Calculated properties

At the LDA level, tetragonal LaRhSi3 [No. 107] shows a density of states within about 0.4 eV of the Fermi level of 0.337 states/eV per atom.
According to r²SCAN, orthorhombic TiMo2CrB4 [No. 38] has a density of states within about 0.4 eV of the Fermi level of 0.394 states/eV per atom, a spin polarisation near the Fermi level of 40.88 % and a largest spin moment on one atom of 1.808 μB.
At the LDA level, a neutral O vacancy in Ca3Cu2O4Cl2 [I4/mmm] (44-atom cell) shows a density of states within about 0.4 eV of the Fermi level of 0.128 states/eV per atom.
According to PBE, germanium-site indium (5-fold site) in tetragonal LaIrGe3 [No. 107] (1-in-15 replacement) has a density of states within about 0.4 eV of the Fermi level of 0.341 states/eV per atom.
At the PBE level, a neutral O interstitial in TaC [I4/mmm] (under -1.6% of biaxial strain in the (001) plane, 32-atom cell) shows a density of states within about 0.4 eV of the Fermi level of 0.294 states/eV per atom.
According to LDA, Mo3IrCuAl3 [P3m1] has a density of states within about 0.4 eV of the Fermi level of 0.624 states/eV per atom.
According to r²SCAN, orthorhombic PtAgCu2 [No. 25] has a density of states within about 0.4 eV of the Fermi level of 0.366 states/eV per atom.
At the r²SCAN level, silicon-site antimony (site 5 of 5) in monoclinic Si5Ge2Sn3 [No. 8] (dopant: Sb, 20%) shows a density of states within about 0.4 eV of the Fermi level of 0.289 states/eV per atom.
According to PBE, zinc-blende CuO has a density of states within about 0.4 eV of the Fermi level of 1.068 states/eV per atom.
According to PBEsol, carbon-site nitrogen in rock-salt NbC (dopant: N, 6.25%) has a density of states within about 0.4 eV of the Fermi level of 0.354 states/eV per atom.
According to PBE+D3, hexagonal NaAu2 [No. 194] has a density of states within about 0.4 eV of the Fermi level of 0.240 states/eV per atom.
According to r²SCAN, a neutral antimony vacancy (8-fold site) in tetragonal AgTa2Sb3 [No. 115] (24-atom host supercell) has a density of states within about 0.4 eV of the Fermi level of 0.615 states/eV per atom.